With r2SCAN+rVV10, we obtain for one Li adatom on free-standing monolayer 1H-MoS₂ with three vacant S columns around one ring (where it lands) (remark: this method missed its lab check) a distance from the sheet's mid-plane of 2.50 Å.
With PBEsol + Boltzmann transport with a constant relaxation time, we obtain for LuPdGa [Pnma] (r2SCAN structure, axes b < a < c) (remark: the same calculation in r2SCAN missed its lab check on Hall coefficients for a constant mean free path; a component's sign depends on the scattering that is assumed; may not be converged; so anisotropic that a polycrystal's value can lie far from the mean) an ordinary weak-field Hall coefficient at 295 K (negative if electron-like) (field along a) of 1.62 ×10⁻¹⁰ m³/C, an ordinary weak-field Hall coefficient at 295 K (negative if electron-like) (field along b) of 0.343 ×10⁻¹⁰ m³/C, an ordinary weak-field Hall coefficient at 295 K (negative if electron-like) (field along c) of 0.080 ×10⁻¹⁰ m³/C and an ordinary weak-field Hall coefficient at 295 K (negative if electron-like) (averaged over directions) of 0.680 ×10⁻¹⁰ m³/C.
With r2SCAN+rVV10, we obtain for Al (single atom) / free-standing 1L h-BN with tetravacancy (1 B + 3 adjacent atoms missing) (remark: this method missed its lab check) a binding energy (at its deepest site, against the free atom, positive if bound) of 1.37 eV, an energy relative to the free atom (at the transition state for passing through) of 0.23 eV, an energy relative to bulk Al (at its deepest site) of 2.36 eV, an energy relative to bulk Al (at the transition state for passing through) of 3.96 eV, an energy relative to an adatom on the pristine sheet (at its deepest site) of -1.07 eV and an energy relative to an adatom on the pristine sheet (at the transition state for passing through) of 0.53 eV.
With r2SCAN+rVV10, we obtain for the clean Pt(111) surface with adsorbed CH3CO2H (coverage 0.94 per nm², intact) a deformation energy of the surface of 0.05 eV, a deformation energy of the adsorbate of 0.14 eV, an interaction energy of the deformed adsorbate and surface of -1.06 eV and a nonlocal dispersion term of the adsorption energy of -0.31 eV.
Calculations on free-standing h-BN monolayer with one B vacancy and one Cr adatom, at 2% biaxial tensile strain (at the transition state for passing through) with r2SCAN+rVV10 yield a distance from the sheet's mid-plane of 0.01 Å, a Bader charge of Cr of 1.47 e, a Hirshfeld moment of Cr of 2.75 μB, a net spin moment of 3 μB, a shortest Cr-N distance of 1.77 Å and a deformation energy of the sheet of 0.52 eV.
Calculations on MoO2Cl2 adsorbed on a full inhibitor layer of chlorotrimethylsilane (bound by SiMe3Cl → SiC3H9* + Cl*; 2.0 per nm²) on bare Mo(110) (1.54 nm² cell, gas at 10 Pa) with transition-state theory on optB88-vdW//r2SCAN+rVV10 (remark: not checked against measurements; the inhibitors move aside, over an unknown barrier; with estimated vibrations) yield a log10 of the equilibrium fractional coverage by the intact molecule, ignoring reactions (400 °C) of 0.0.
With ωB97M-V/C-PCM//B3LYP-D4 with no outer waters, we obtain for the solution equilibrium [Ga(H₂O)₆]^3+ + C₆H₄NO₂^- <=> [Ga(C₆H₄NO₂)(H₂O)₄]^2+ + 2 H₂O with water as the solvent (ligand, in any protonation state: picolinate) (remark: the same calculation in ωB97M-V/SMD missed its lab check) a log10 of the binding constant at 25 °C of 28.5.
Calculations on Y_{Hf} in ferroelectric orthorhombic HfO₂ (net spin 2 μB at charge +1 and 1 μB at charge 0) with HSE (remark: the same atoms are lower as another defect; such energies were too low in their lab check) yield a vertical emission energy if radiative (electron capture at charge +1) of 4.24 eV and a vertical photoionization energy (hole release from charge +1) of 1.85 eV.